Computed values

When In₂SbS (P4/mmm) is calculated with r2SCAN+rVV10, the density is 6.40 g/cm³, the energy above competing phases is 108 meV/atom, the cohesive energy is 3.14 eV/atom and the states at Fermi level is 0.30 per eV per atom.